Computed values

## orthorhombic Al$_2$Ca$_2$IrPd$_7$ in #47, $\mathrm{B_{i}}$ defect
r2SCAN results
binding energy of a single interstitial B atom: 3.10 eV
change in cell volume induced by one extra boron atom: 6.6 Å^3
ΔM$_{tot}$ of the cell on adding one B atom: 2.02 μ_B

## tetragonal MgPt$_5$Zn$_2$ in #139, $\mathrm{B_{i}}$ defect
r2SCAN results
binding energy of a single interstitial B atom: 0.14 eV
change in cell volume induced by one extra boron atom: 12.3 Å^3
ΔM$_{tot}$ of the cell on adding one B atom: 0.00 μ_B

## rhombohedral Pd$_2$Pt$_3$ in #166, $\mathrm{B_{i}}$ defect
r2SCAN results
binding energy of a single interstitial B atom: 1.02 eV
change in cell volume induced by one extra boron atom: 7.7 Å^3
ΔM$_{tot}$ of the cell on adding one B atom: -5.57 μ_B